{"compound": "4H-SiC", "space_group": "#186", "system": "(As(Si)–F(C)) defect complex, 4H polytype, charge +1, spin 1/2, on the hexagonal site of Si and the quasi-cubic site of C, about C1 symmetry, nucleus: Si with 3 C at 1.86 to 1.88 Å, with the most spin", "method": "HSE06", "remark": "the isotropic part lacks core polarization", "isotropic HFCC of ²⁹Si [MHz]": -408, "anisotropic HF interaction constant b for ²⁹Si (defined by A∥ = a + 2b) [MHz]": -60.5}
{"compound": "diamond cubic Si", "space_group": "Fd-3m", "system": "interstitial Cl, charge 0, spin 1/2, about C2 symmetry, nucleus: Si with 4 Si at 2.36 Å, 5.04 Å from the atom with the most spin, mean of 2 alike", "method": "r²SCAN on HSE06 geometries", "remark": "the cell is far too small for this state; sensitive to the k-mesh; rough, as it's sensitive to the k-mesh; the isotropic part lacks core polarization", "isotropic HFCC of ²⁹Si [MHz]": -13.8, "anisotropic HF interaction constant b for ²⁹Si (defined by A∥ = a + 2b) [MHz]": -0.24}